Computed values

crystal, space group, case, method, remark, result
bare hexagonal La2O3(0001), -, "ordered monolayer of the phosphonic acid C18H39O3P (R-PO(OH)2 → RPO3H* + H*, R = octadecyl, H* on a surface anion), 3.74 molecules per nm², 2 per cell", BEEF-vdW on rev-vdW-DF2 geometries, "not checked against measurements; protons moved, so the layer isn't quite the equation's product; includes a rearrangement of the surface", "reaction energy per molecule (from the uncoated surface and the gas, negative if favourable) -3.97 eV"
hydroxylated (101) face of α-cristobalite (SiO2) bearing 4.9 Q³ silanols per nm², -, "etch step (*NH)(*O)2SiF + HCl(g) → (*NH)(*O)SiClF + *OH (HCl breaking the Si-O back bond; NH in place of one of the site's O neighbours), cell area 1.63 nm²", HSE06-D3(BJ)//r²SCAN+rVV10 with a ωB97M-V cluster correction, r2SCAN+rVV10 missed its lab check on barriers, activation barrier (from the adsorbed state) 1.55 eV; transition-state energy (relative to the separated reactants) 1.20 eV; reverse barrier 0.36 eV
"amorphous mixed oxide of indium, gallium and zinc in the atomic proportions 1:4:1", -, "In atom (bonded to 5 O at 2.12 to 2.18 Å), defect-free, melt-quenched sample 5", LAK on r²SCAN geometries, "such values missed their lab check, which had only other elements; a learned potential made the glass", quadrupole coupling C_Q of ¹¹⁵In -187 MHz
TiCo, Pm-3m, "neutral Ti monovacancy, after reconstruction, one Co atom transferred from its own sublattice to the Ti sublattice, pure titanium as the reference for the removed Ti", RPBE on rescaled r²SCAN geometries, "not checked against measurements; run without spin, though r2SCAN and PBEsol would make the crystal ferromagnetic; the whole cell distorts around the lone vacancy, so it may depend much on the cell's size", formation energy 1.43 eV